Computed values

Calculations on gaseous Ir(Me-amd)(C2H4)2 (name: (N,N'-dimethylacetamidinato)bis(ethylene)iridium) with binary-encounter-Bethe (BEB) theory on G0W0 levels//ωB97X-D3(BJ) (remark: not checked against measurements) yield a total electron ionization cross section at 8 eV of 0.395 Å², a total electron ionization cross section at 10 eV of 2.03 Å², a total electron ionization cross section at 12 eV of 4.22 Å², a total electron ionization cross section at 15 eV of 8.38 Å², a total electron ionization cross section at 20 eV of 16.3 Å² and a total electron ionization cross section at 30 eV of 27.3 Å².

With G0W0@ωB97X-D3(BJ)//ωB97X-D3(BJ), we obtain for gaseous Pd(OH)2 (name: dihydroxopalladium) (remark: not checked against measurements) an electron binding energy of occupied level 7, numbered downward from the highest with degenerate levels taken together of 12.0 eV, an electron binding energy of occupied level 8, numbered downward from the highest with degenerate levels taken together of 12.2 eV, an electron binding energy of occupied level 9, numbered downward from the highest with degenerate levels taken together of 13.3 eV, an electron binding energy of occupied level 10, numbered downward from the highest with degenerate levels taken together of 14.2 eV, an electron binding energy of occupied level 11, numbered downward from the highest with degenerate levels taken together of 15.7 eV and an electron binding energy of occupied level 12, numbered downward from the highest with degenerate levels taken together of 17.0 eV.

With r2SCAN + harmonic transition-state theory, we obtain for a near-interface Ge dangling bond with three Ge–Si back bonds in the SiO2/unstrained Si0.75Ge0.25(001) system (0.5 Å into the Si0.75Ge0.25 from interface 2, total charge 0, reaction: Ge• + H2O → Ge-OH + H) (remark: one path at one site in one model; the released atom ends up bonded, not free; the reactants have a lower arrangement; only H's modes are counted; no tunnelling; not checked against measurements) a deuterium kinetic isotope effect (k_H/k_D) on the forward rate constant at 125 °C of 5.8 and a deuterium kinetic isotope effect (k_H/k_D) on the forward rate constant at 400 °C of 2.9.

With r²SCAN, we obtain for Pca2₁ ZrO2 with Ca on 3.12% and W on 3.12% of the cation sites (stress-free, one quasi-random Zr30CaWO64 cell) (remark: not checked against measurements) an a lattice parameter of 5.292 Å, a b-axis lattice parameter of 5.076 Å and a c-axis lattice parameter of 5.104 Å.

Calculations on the dissociation of adsorbed CH3CH(CH3)OH to adsorbed CH3C(CH3)OH and H on Ru(0001) with 2.5 preadsorbed acetylacetonate ligands per nm² (1.59 nm² cell, acac: acetylacetonate) with RPBE//rev-vdW-DF2 (remark: the barrier may be too high, as the path starts above the reactants' lowest state) yield an energy of the activated complex relative to the reactant in the gas phase of 1.44 eV.

Calculations on a Cl atom (bonded to 2 La of the surface) of reacted SiH2Cl2 (split into ClH2Si (on La and O) and Cl (on La)) on bare hexagonal La2O3(0001) (coverage 0.83 per nm²) with r2SCAN ΔSCF on r2SCAN+rVV10 geometries (remark: not checked against measurements; other products may be lower) yield an initial-state contribution to the Cl 2p3/2 core-level shift relative to Cl bonded to Si in gas-phase SiH2Cl2 of -2.30 eV.

Calculations on rutile TiO2 with 1 Zn for Ti and 1 interstitial Zn in 8 formula units (lowest arrangement found, stress-free, space group P1, the ideal rutile cell's axes a ≤ b) with PBEsol on r2SCAN+rVV10 geometries (remark: not checked against measurements; functionals give different forms of the rutile cell) yield an avg. O Born effective charge (BEC, aa component) of -2.78 e, an average Z*_bb(O) of -2.85 e and an average c-axis Born charge of oxygen of -3.30 e.

With ωB97X-D3(BJ), we obtain for gaseous W(vtms)(CO)4 (name: tetracarbonyl(vinyltrimethylsilane)tungsten) a W Hirshfeld charge of 0.11 e, a Hirshfeld charge on the vinyltrimethylsilane ligand of 0.08 e, a lowest sum of C and O Hirshfeld charges within one carbonyl ligand of -0.11 e and a highest q_Hirshfeld among the carbonyl ligands of -0.01 e.

With BEEF-vdW on rev-vdW-DF2 geometries, we obtain for an ordered monolayer of the phosphonic acid C6H2F5O3P (R-PO(OH)2 → RPO3H* + H*, R = pentafluorophenyl, H* on a surface anion) on bare ZnO(10-10) in the wurtzite structure (3.98 molecules per nm², 2 per cell) (remark: this kind of calculation missed its lab check; such changes were mostly too negative; protons moved, so the layer isn't quite the equation's product) a surface-dipole contribution to the work function change on coating (vacuum-level step, no band bending) of 1.30 eV.

Calculations on a shorted capacitor with O-ended RuO2(100) electrodes on both sides of monoclinic (P21/c) ZrO2 (001) (8 cation planes thick, clamped to the polar phase's lattice, twofold axis a along the polar phase's long axis, rutile RuO2 strained to fit the film, abrupt single-domain model) with PBEsol with a finer k-mesh on r2SCAN+rVV10 geometries (remark: not checked against measurements; an electrode reconstructed; an energy is sensitive to spin; an electrode reconstructed in the reference capacitor; the film didn't stay polar in the reference capacitor) yield an energy relative to the same capacitor with a film that started polar of 13 meV per formula unit.

With LDA, we obtain for monoclinic (P21/c) HfO2 with Ba on 6.25% of the cation sites and W on 6.25% of the cation sites (stress-free, one quasi-random Hf28Ba2W2O64 cell) (remark: not checked against measurements) an E − E_Pca2_1 of -19.8 meV per formula unit.

With r2SCAN+rVV10, we obtain for a Pca2_1 Hf0.5Zr0.5O2(001) ferroelectric capacitor with Si-terminated CoSi2(001) electrodes under short-circuit boundary conditions (8 cation planes thick, ordered alloy, fluorite-type CoSi2 strained to fit the film, abrupt single-domain model, polarization counted from cubic fluorite, with 1/2 O added and 1/2 H added for each outermost cation at its top interface, polarized away from the top interface) (remark: the same calculation in HSE06 missed its lab check; the electrode is strained by up to 5.1%; an electrode reconstructed) a Φ_n (P pointing away from the interface) of 2.43 eV, an electron barrier Φ_e at the interface with positive bound polarization charge of 1.59 eV, a φ_Bp at the interface where P points from the electrode into the film of 2.15 eV and a hole barrier height for polarization directed toward the interface of 2.99 eV.